Computed values

formula & space group & case & functional & remark & result \\
\hline
MnTe$_{2}$ & No. 164 & sheet, number of layers: 1 & PBEsol+DMFT & - & largest persistent d-electron local moment in the paramagnet 3.167 μB; largest instantaneous d-shell moment m$_{inst}$ 3.390 μB \\
CrZn$_{6}$ & No. 139 & Ni$_{Zn}$ center (site 1 of 2), site fraction 1/24 & PBEsol+DMFT & - & largest persistent d-electron local moment in the paramagnet 1.857 μB; largest instantaneous d-shell moment m$_{inst}$ 2.639 μB \\
MoNaO$_{2}$ & No. 2 & vanadium replacing Mo (site 2 of 2), site fraction 1/8 & PBEsol+DMFT & - & largest persistent d-electron local moment in the paramagnet 0.455 μB; largest instantaneous d-shell moment m$_{inst}$ 1.648 μB \\
Co$_{7}$Cu & No. 166 & Ga$_{Co}$ center (site 4 of 4), Ga doping level: 14.3% & PBEsol+DMFT & - & largest persistent d-electron local moment in the paramagnet 0.934 μB; largest instantaneous d-shell moment m$_{inst}$ 1.658 μB \\
C$_{2}$VZr$_{3}$ & No. 194 & neutral v$_{C}$ center, 36-atom host supercell & PBEsol+DMFT & not the ground state; doubtful: the cells may differ in a second way, such as a distortion that only some of them made, so their differences needn't come from the stated change & largest persistent d-electron local moment in the paramagnet 1.887 μB; largest instantaneous d-shell moment m$_{inst}$ 2.626 μB \\
Co$_{2}$IrRh & No. 119 & Fe$_{Rh}$ center, site fraction 1/9 & PBEsol+DMFT & - & largest persistent d-electron local moment in the paramagnet 1.064 μB; largest instantaneous d-shell moment m$_{inst}$ 2.126 μB \\
(010)-oriented FeRhS$_{4}$ surface & No. 14 & 11.0 Å slab & PBEsol+DMFT & - & largest persistent d-electron local moment in the paramagnet 0.849 μB; largest instantaneous d-shell moment m$_{inst}$ 1.705 μB; mass enhancement m*/m 2.098 \\
CrPt3 & P63/mmc & - & PBEsol+DMFT & - & largest persistent d-electron local moment in the paramagnet 3.579 μB; largest instantaneous d-shell moment m$_{inst}$ 3.812 μB \\
Br$_{4}$MnPb & No. 10 & sheet, 3L & PBEsol+DMFT & - & largest persistent d-electron local moment in the paramagnet 4.884 μB; largest instantaneous d-shell moment m$_{inst}$ 4.895 μB \\
hexagonal FeGe & P6/mmm & - & PBEsol+DMFT & - & largest persistent d-electron local moment in the paramagnet 1.022 μB; largest instantaneous d-shell moment m$_{inst}$ 1.919 μB \\
(001)-oriented CN$_{2}$Ti$_{6}$ surface & No. 136 & 4.6 Å slab & PBEsol+DMFT & - & largest persistent d-electron local moment in the paramagnet 0.213 μB; largest instantaneous d-shell moment m$_{inst}$ 1.569 μB; mass enhancement m*/m 1.228 \\
CaFe$_{6}$Ge$_{6}$ & No. 191 & - & PBEsol+DMFT & - & largest persistent d-electron local moment in the paramagnet 1.078 μB; largest instantaneous d-shell moment m$_{inst}$ 1.961 μB \\